Computed values

[LAK with a full core hole on r2SCAN geometries] amorphous oxide of In and Ga in the atomic ratio 1:2, mean spectrum of 8 random O atoms, pristine structure from quench run 8, 1 eV line broadening, absolute energy scale set by the measured peak of ZnO (remark: not checked against measurements; a learned potential made the glass): O K-edge XANES peak height (absolute cross section, peak 1 of 2) = 1.12 Mb, O K-edge XANES peak height (absolute cross section, 2nd of 2 peaks) = 0.86 Mb
[r2SCAN with half a core hole] amorphous oxide of In and Ga in the atomic ratio 3:1, O atom (neighbours In at 2.03 Å (which has 6 O), In at 2.09 Å (5 O), In at 2.16 Å (6 O)), pristine structure from quench run 7, 1 eV line broadening, absolute energy scale set by the measured peak of ZnO (remark: not checked against measurements; a learned potential made the glass): O K-edge XANES peak height (absolute cross section, peak 1 of 3) = 1.11 Mb, O K-edge XANES peak height (absolute cross section, 2nd of 3 peaks) = 0.92 Mb, O K-edge NEXAFS cross section at the 3rd of 3 maxima = 0.57 Mb
[r2SCAN with half a core hole] amorphous oxide of In and Zn in the atomic ratio 1:2, O atom (neighbours Zn at 1.93 Å (which has 4 O), Zn at 1.94 Å (4 O), Zn at 2.01 Å (5 O), Zn at 2.46 Å (4 O)), quenched structure 7 without defects, reorganized into a lower-energy form, spectrum broadened by 1 eV, energy scale aligned using the measured ZnO peak (remark: not checked against measurements; a learned potential made the glass): O K-edge XANES peak height (absolute cross section, peak 1 of 3) = 1.03 Mb, O K-edge XANES peak height (absolute cross section, 2nd of 3 peaks) = 0.97 Mb, O K-edge NEXAFS cross section at the 3rd of 3 maxima = 0.66 Mb
[LAK with a full core hole on r2SCAN geometries] amorphous oxide of In and Zn in the atomic ratio 1:5, O atom (neighbours Zn at 1.97 Å (which has 4 O), Zn at 2.01 Å (4 O), In at 2.11 Å (5 O), In at 2.22 Å (5 O)), pristine structure from quench run 3, 1 eV line broadening, absolute energy scale set by the measured peak of ZnO (remark: not checked against measurements; a learned potential made the glass): O K-edge XANES peak height (absolute cross section, peak 1 of 3) = 0.78 Mb, O K-edge XANES peak height (absolute cross section, 2nd of 3 peaks) = 0.81 Mb, O K-edge NEXAFS cross section at the 3rd of 3 maxima = 0.46 Mb
[LAK with a full core hole on r2SCAN geometries] amorphous oxide of In and Zn in the atomic ratio 5:1, O atom (neighbours Zn at 2.07 Å (which has 4 O), In at 2.16 Å (5 O), In at 2.19 Å (6 O), In at 2.33 Å (6 O)), pristine structure from quench run 3, 1 eV line broadening, absolute energy scale set by the measured peak of ZnO (remark: not checked against measurements; a learned potential made the glass): O K-edge XANES peak height (absolute cross section, peak 1 of 3) = 0.93 Mb, O K-edge XANES peak height (absolute cross section, 2nd of 3 peaks) = 1.02 Mb, O K-edge NEXAFS cross section at the 3rd of 3 maxima = 0.75 Mb
[r2SCAN with half a core hole] amorphous Ga-Zn oxide (Ga:Zn = 2:1), O atom (neighbours Ga at 1.89 Å (which has 4 O), Ga at 1.96 Å (5 O), Ga at 2.17 Å (5 O), Ga at 2.18 Å (5 O)), defect-free, quenched sample 2, 1 eV broadening, energy scale calibrated to ZnO's measured peak (remark: not checked against measurements; a learned potential made the glass): O K-edge XANES peak height (absolute cross section, peak 1 of 3) = 1.33 Mb, O K-edge XANES peak height (absolute cross section, 2nd of 3 peaks) = 0.83 Mb, O K-edge NEXAFS cross section at the 3rd of 3 maxima = 0.50 Mb
[r2SCAN with a full core hole] amorphous oxide of In and Zn in the atomic ratio 2:1, O atom (neighbours Zn at 1.99 Å (which has 4 O), In at 2.09 Å (6 O), In at 2.11 Å (4 O), In at 2.22 Å (6 O); 3.51 Å from the defect) at an O vacancy (charge 0; the missing O was bonded to 3 In; nearest metals In at 1.7 Å, In at 2.1 Å, In at 3.4 Å, In at 3.6 Å and In at 3.8 Å), 1 eV smearing, energy calibration from the experimental ZnO peak position (remark: not checked against measurements; a learned potential made the glass; it may ionize in a larger cell): O K-edge XANES peak height (absolute cross section, peak 1 of 4) = 0.97 Mb, O K-edge XANES peak height (absolute cross section, 2nd of 4 peaks) = 0.78 Mb, O K-edge NEXAFS cross section at the 3rd of 4 maxima = 0.49 Mb, σ_abs at the 4th of 4 O K-edge maxima = 0.38 Mb
[LAK with a full core hole on r2SCAN geometries] amorphous In-Ga-Zn-O (In:Ga:Zn = 2:1:3), O atom (neighbours Zn at 1.93 Å (which has 4 O), Zn at 1.96 Å (5 O), Zn at 1.99 Å (4 O), Zn at 2.06 Å (4 O)), pristine structure from quench run 5, 1 eV line broadening, absolute energy scale set by the measured peak of ZnO (remark: not checked against measurements; a learned potential made the glass): O K-edge XANES peak height (absolute cross section, peak 1 of 3) = 1.14 Mb, O K-edge XANES peak height (absolute cross section, 2nd of 3 peaks) = 1.16 Mb, O K-edge NEXAFS cross section at the 3rd of 3 maxima = 0.37 Mb
[r2SCAN with half a core hole] amorphous Ga-Zn oxide (Ga:Zn = 1:1), O atom (neighbours Ga at 1.79 Å (which has 4 O), Ga at 1.81 Å (5 O), Zn at 2.03 Å (4 O)), defect-free, quenched sample 3, 1 eV broadening, energy scale calibrated to ZnO's measured peak (remark: not checked against measurements; a learned potential made the glass): O K-edge XANES peak height (absolute cross section, peak 1 of 2) = 1.18 Mb, O K-edge XANES peak height (absolute cross section, 2nd of 2 peaks) = 0.78 Mb
[r2SCAN with a full core hole] InGaZnO4 in a low-density amorphous state at 5.24 g/cm³, O atom (neighbours Ga at 1.81 Å (which has 4 O), Zn at 2.01 Å (4 O), In at 2.08 Å (5 O)), pristine structure from quench run 8, 1 eV line broadening, absolute energy scale set by the measured peak of ZnO (remark: not checked against measurements; a learned potential made the glass): O K-edge XANES peak height (absolute cross section, peak 1 of 5) = 1.03 Mb, O K-edge XANES peak height (absolute cross section, 2nd of 5 peaks) = 0.76 Mb, O K-edge NEXAFS cross section at the 3rd of 5 maxima = 0.70 Mb, σ_abs at the 4th of 5 O K-edge maxima = 0.51 Mb, σ_abs at the 5th of 5 O K-edge maxima = 0.41 Mb
[LAK with a full core hole on r2SCAN geometries] amorphous Ga-Zn oxide (Ga:Zn = 1:5), O atom (neighbours Zn at 1.88 Å (which has 4 O), Zn at 1.97 Å (4 O), Zn at 2.01 Å (4 O), Zn at 2.06 Å (4 O)), defect-free, quenched sample 1, 1 eV broadening, energy scale calibrated to ZnO's measured peak (remark: not checked against measurements; a learned potential made the glass): O K-edge XANES peak height (absolute cross section, peak 1 of 3) = 1.16 Mb, O K-edge XANES peak height (absolute cross section, 2nd of 3 peaks) = 0.36 Mb, O K-edge NEXAFS cross section at the 3rd of 3 maxima = 0.42 Mb
[r2SCAN with a full core hole] amorphous In-Ga-Zn-O (In:Ga:Zn = 1:4:1), mean spectrum of 8 random O atoms, pristine structure from quench run 5, 1 eV line broadening, absolute energy scale set by the measured peak of ZnO (remark: not checked against measurements; a learned potential made the glass): σ_peak of the O K-edge absorption (single peak) = 1.00 Mb
[r2SCAN with a full core hole] amorphous-phase Ga2O3, O atom (neighbours Ga at 1.85 Å (which has 4 O), Ga at 1.88 Å (5 O), Ga at 2.01 Å (5 O)), pristine structure from quench run 8, 1 eV line broadening, absolute energy scale set by the measured peak of ZnO (remark: not checked against measurements; a learned potential made the glass): O K-edge XANES peak height (absolute cross section, peak 1 of 3) = 1.52 Mb, O K-edge XANES peak height (absolute cross section, 2nd of 3 peaks) = 0.78 Mb, O K-edge NEXAFS cross section at the 3rd of 3 maxima = 0.33 Mb
[r2SCAN with half a core hole] amorphous In-Ga-Zn-O (In:Ga:Zn = 2:1:1), O atom (neighbours In at 2.04 Å (which has 4 O), Zn at 2.07 Å (4 O), In at 2.10 Å (6 O), In at 2.11 Å (6 O)), pristine structure from quench run 7, 1 eV line broadening, absolute energy scale set by the measured peak of ZnO (remark: not checked against measurements; a learned potential made the glass): O K-edge XANES peak height (absolute cross section, peak 1 of 3) = 0.88 Mb, O K-edge XANES peak height (absolute cross section, 2nd of 3 peaks) = 1.06 Mb, O K-edge NEXAFS cross section at the 3rd of 3 maxima = 0.47 Mb
[r2SCAN with a full core hole] amorphous In-Ga-Zn-O (In:Ga:Zn = 3:2:1), O atom (of a hydroxyl; neighbours Ga at 1.88 Å (which has 4 O), Zn at 2.07 Å (5 O); H at 0.969 Å; 0.97 Å from the defect) at interstitial H (charge +1; as a hydroxyl; nearest metals Ga at 2.4 Å, Zn at 2.5 Å, Ga at 2.8 Å, Zn at 2.9 Å and Ga at 3.1 Å), 1 eV smearing, energy calibration from the experimental ZnO peak position (remark: not checked against measurements; a learned potential made the glass): O K-edge XANES peak height (absolute cross section, peak 1 of 2) = 1.60 Mb, O K-edge XANES peak height (absolute cross section, 2nd of 2 peaks) = 0.88 Mb
[LAK with a full core hole on r2SCAN geometries] amorphous In-Ga-Zn-O (In:Ga:Zn = 4:1:1), O atom (neighbours Ga at 1.95 Å (which has 5 O), In at 2.14 Å (5 O), In at 2.16 Å (6 O), In at 2.20 Å (6 O)), pristine structure from quench run 5, 1 eV line broadening, absolute energy scale set by the measured peak of ZnO (remark: not checked against measurements; a learned potential made the glass): O K-edge XANES peak height (absolute cross section, peak 1 of 2) = 1.01 Mb, O K-edge XANES peak height (absolute cross section, 2nd of 2 peaks) = 0.89 Mb
[LAK with a full core hole on r2SCAN geometries] amorphous Ga-Zn oxide (Ga:Zn = 5:1), O atom (neighbours Ga at 1.79 Å (which has 4 O), Ga at 1.81 Å (4 O)), defect-free, quenched sample 3, 1 eV broadening, energy scale calibrated to ZnO's measured peak (remark: not checked against measurements; a learned potential made the glass): O K-edge XANES peak height (absolute cross section, peak 1 of 2) = 1.16 Mb, O K-edge XANES peak height (absolute cross section, 2nd of 2 peaks) = 0.64 Mb
[r2SCAN with half a core hole] amorphous In-Ga oxide (In:Ga = 1:1), O atom (neighbours Ga at 1.86 Å (which has 4 O), In at 2.09 Å (5 O), In at 2.12 Å (6 O)), defect-free, quenched sample 8, 1 eV broadening, energy scale calibrated to ZnO's measured peak (remark: not checked against measurements; a learned potential made the glass): O K-edge XANES peak height (absolute cross section, peak 1 of 4) = 0.92 Mb, O K-edge XANES peak height (absolute cross section, 2nd of 4 peaks) = 1.14 Mb, O K-edge NEXAFS cross section at the 3rd of 4 maxima = 0.65 Mb, σ_abs at the 4th of 4 O K-edge maxima = 0.39 Mb
[LAK with a full core hole on r2SCAN geometries] amorphous In-Ga-Zn-O (In:Ga:Zn = 1:3:6), O atom (neighbours Zn at 1.90 Å (which has 4 O), Zn at 1.97 Å (4 O), In at 2.11 Å (6 O)), pristine structure from quench run 8, 1 eV line broadening, absolute energy scale set by the measured peak of ZnO (remark: not checked against measurements; a learned potential made the glass): σ_peak of the O K-edge absorption (single peak) = 0.99 Mb
[LAK with a full core hole on r2SCAN geometries] amorphous oxide of In and Ga in the atomic ratio 2:1, O atom (neighbours Ga at 1.84 Å (which has 4 O), In at 2.08 Å (5 O), In at 2.19 Å (5 O); 2.13 Å from the defect) at an O vacancy (charge +2; the missing O was bonded to 2 In and 1 Ga; nearest metals Ga at 2.0 Å, In at 2.3 Å, In at 2.6 Å, Ga at 2.9 Å and Ga at 3.7 Å), 1 eV smearing, energy calibration from the experimental ZnO peak position (remark: not checked against measurements; a learned potential made the glass): O K-edge XANES peak height (absolute cross section, peak 1 of 3) = 0.90 Mb, O K-edge XANES peak height (absolute cross section, 2nd of 3 peaks) = 0.71 Mb, O K-edge NEXAFS cross section at the 3rd of 3 maxima = 0.36 Mb
[r2SCAN with a full core hole] amorphous In-Ga-Zn-O (In:Ga:Zn = 2:3:1), O atom (neighbours Ga at 1.84 Å (which has 4 O), In at 2.06 Å (6 O), Zn at 2.07 Å (5 O)), quenched structure 5 without defects, reorganized into a lower-energy form, spectrum broadened by 1 eV, energy scale aligned using the measured ZnO peak (remark: not checked against measurements; a learned potential made the glass): O K-edge XANES peak height (absolute cross section, peak 1 of 4) = 1.00 Mb, O K-edge XANES peak height (absolute cross section, 2nd of 4 peaks) = 0.88 Mb, O K-edge NEXAFS cross section at the 3rd of 4 maxima = 0.46 Mb, σ_abs at the 4th of 4 O K-edge maxima = 0.50 Mb
[r2SCAN with a full core hole] amorphous oxide of In and Ga in the atomic ratio 1:5, O atom (neighbours Ga at 1.87 Å (which has 4 O), Ga at 1.88 Å (5 O), Ga at 1.91 Å (5 O)), pristine structure from quench run 7, 1 eV line broadening, absolute energy scale set by the measured peak of ZnO (remark: not checked against measurements; a learned potential made the glass): O K-edge XANES peak height (absolute cross section, peak 1 of 3) = 1.16 Mb, O K-edge XANES peak height (absolute cross section, 2nd of 3 peaks) = 0.77 Mb, O K-edge NEXAFS cross section at the 3rd of 3 maxima = 0.44 Mb
[r2SCAN with half a core hole] amorphous oxide of Ga and Zn in the atomic ratio 1:2, O atom (neighbours Zn at 1.85 Å (which has 3 O), Zn at 1.94 Å (4 O), Zn at 1.99 Å (5 O), Zn at 2.48 Å (5 O)), pristine structure from quench run 4, 1 eV line broadening, absolute energy scale set by the measured peak of ZnO (remark: not checked against measurements; a learned potential made the glass): O K-edge XANES peak height (absolute cross section, peak 1 of 3) = 1.15 Mb, O K-edge XANES peak height (absolute cross section, 2nd of 3 peaks) = 0.55 Mb, O K-edge NEXAFS cross section at the 3rd of 3 maxima = 0.82 Mb
[r2SCAN with a full core hole] amorphous In-Ga-Zn-O (In:Ga:Zn = 5:1:6), O atom (neighbours Zn at 1.97 Å (which has 4 O), In at 2.20 Å (3 O), In at 2.23 Å (6 O), In at 2.41 Å (6 O); 2.62 Å from the defect) at an O vacancy (charge 0; the missing O was bonded to 1 In and 2 Zn; nearest metals In at 1.3 Å, Zn at 1.7 Å, Zn at 2.7 Å, Zn at 2.8 Å and Zn at 3.2 Å), 1 eV smearing, energy calibration from the experimental ZnO peak position (remark: not checked against measurements; a learned potential made the glass; includes a lasting rearrangement of the glass): O K-edge XANES peak height (absolute cross section, peak 1 of 2) = 1.27 Mb, O K-edge XANES peak height (absolute cross section, 2nd of 2 peaks) = 0.77 Mb
[r2SCAN with half a core hole] amorphous oxide of In and Zn in the atomic ratio 1:1, O atom (of a hydroxyl; neighbours In at 2.07 Å (which has 5 O), In at 2.30 Å (6 O), In at 2.47 Å (6 O); H at 1.010 Å; 1.01 Å from the defect) at interstitial H (charge +1; as a hydroxyl; nearest metals In at 2.6 Å, Zn at 2.6 Å, In at 2.6 Å, In at 2.7 Å and In at 3.2 Å), 1 eV smearing, energy calibration from the experimental ZnO peak position (remark: not checked against measurements; a learned potential made the glass): O K-edge XANES peak height (absolute cross section, peak 1 of 2) = 0.84 Mb, O K-edge XANES peak height (absolute cross section, 2nd of 2 peaks) = 1.27 Mb
[r2SCAN with a full core hole] amorphous In-Ga-Zn-O (In:Ga:Zn = 5:1:3), O atom (of a hydroxyl; neighbours In at 2.11 Å (which has 6 O), Zn at 2.13 Å (5 O); H at 1.008 Å; 1.01 Å from the defect) at interstitial H (charge +1; as a hydroxyl; nearest metals In at 2.5 Å, In at 2.6 Å, Zn at 2.6 Å, In at 2.7 Å and Zn at 2.7 Å), 1 eV smearing, energy calibration from the experimental ZnO peak position (remark: not checked against measurements; a learned potential made the glass): O K-edge XANES peak height (absolute cross section, peak 1 of 4) = 0.79 Mb, O K-edge XANES peak height (absolute cross section, 2nd of 4 peaks) = 0.87 Mb, O K-edge NEXAFS cross section at the 3rd of 4 maxima = 0.97 Mb, σ_abs at the 4th of 4 O K-edge maxima = 1.05 Mb
[r2SCAN with a full core hole] amorphous In-Ga-Zn-O (In:Ga:Zn = 2:2:1), O atom (neighbours In at 2.04 Å (which has 5 O), In at 2.09 Å (5 O), Zn at 2.31 Å (6 O), In at 2.37 Å (6 O)), pristine structure from quench run 6, 1 eV line broadening, absolute energy scale set by the measured peak of ZnO (remark: not checked against measurements; a learned potential made the glass): O K-edge XANES peak height (absolute cross section, peak 1 of 4) = 0.78 Mb, O K-edge XANES peak height (absolute cross section, 2nd of 4 peaks) = 0.77 Mb, O K-edge NEXAFS cross section at the 3rd of 4 maxima = 0.66 Mb, σ_abs at the 4th of 4 O K-edge maxima = 0.42 Mb
[r2SCAN with a full core hole] amorphous In-Ga-Zn-O (In:Ga:Zn = 3:1:1), O atom (of a hydroxyl; neighbours In at 2.23 Å (which has 6 O), In at 2.24 Å (6 O), Zn at 2.34 Å (6 O); H at 0.974 Å; 0.97 Å from the defect) at interstitial H (charge +1; as a hydroxyl; nearest metals In at 2.4 Å, Zn at 2.5 Å, Zn at 2.6 Å, In at 2.6 Å and In at 2.6 Å), 1 eV smearing, energy calibration from the experimental ZnO peak position (remark: not checked against measurements; a learned potential made the glass): O K-edge XANES peak height (absolute cross section, peak 1 of 2) = 1.27 Mb, O K-edge XANES peak height (absolute cross section, 2nd of 2 peaks) = 1.17 Mb
[r2SCAN with half a core hole] amorphous In-Ga-Zn oxide (In:Ga:Zn = 1:2:1), O atom (neighbours Ga at 1.85 Å (which has 4 O), Ga at 1.86 Å (4 O), In at 2.16 Å (6 O)), defect-free, quenched sample 7, 1 eV broadening, energy scale calibrated to ZnO's measured peak (remark: not checked against measurements; a learned potential made the glass): σ_peak of the O K-edge absorption (single peak) = 1.26 Mb
[r2SCAN with half a core hole] amorphous In-Ga-Zn-O (In:Ga:Zn = 3:1:2), O atom (of a hydroxyl; neighbours Zn at 2.11 Å (which has 4 O), In at 2.17 Å (5 O), In at 2.34 Å (6 O); H at 0.980 Å; 0.98 Å from the defect) at interstitial H (charge +1; as a hydroxyl; nearest metals Zn at 2.4 Å, In at 2.5 Å, Zn at 2.7 Å, In at 2.8 Å and Ga at 2.8 Å), 1 eV smearing, energy calibration from the experimental ZnO peak position (remark: not checked against measurements; a learned potential made the glass): σ_peak of the O K-edge absorption (single peak) = 1.58 Mb
[r2SCAN with half a core hole] amorphous In-Ga-Zn oxide (In:Ga:Zn = 1:3:2), O atom (neighbours Ga at 1.87 Å (which has 4 O), Ga at 1.88 Å (4 O), In at 2.16 Å (5 O); 2.72 Å from the defect) at an O vacancy (charge +2; the missing O was bonded to 2 In and 1 Ga; nearest metals In at 2.2 Å, Ga at 2.8 Å, In at 3.0 Å, Zn at 3.2 Å and Ga at 3.3 Å), 1 eV broadening, energy scale calibrated to ZnO's measured peak (remark: not checked against measurements; a learned potential made the glass): O K-edge XANES peak height (absolute cross section, peak 1 of 2) = 1.30 Mb, O K-edge XANES peak height (absolute cross section, 2nd of 2 peaks) = 1.14 Mb
[r2SCAN with half a core hole] amorphous In-Ga-Zn-O (In:Ga:Zn = 2:1:2), O atom (neighbours Ga at 1.90 Å (which has 4 O), Zn at 1.96 Å (4 O), Zn at 2.02 Å (4 O), In at 2.42 Å (5 O)), pristine structure from quench run 7, 1 eV line broadening, absolute energy scale set by the measured peak of ZnO (remark: not checked against measurements; a learned potential made the glass): O K-edge XANES peak height (absolute cross section, peak 1 of 2) = 0.95 Mb, O K-edge XANES peak height (absolute cross section, 2nd of 2 peaks) = 1.29 Mb